First-principles data

| Compound | Space group | System | Functional | Volume per atom [Å³/atom] |
|---|---|---|---|---|
| CaCuAsF | No. 129 | - | PET-OMat-S (machine-learned potential) | 16.7 |
| Mo6Al7 | No. 166 | +1% uniaxial strain along [0001] | r²SCAN+D3(BJ) | 14.7 |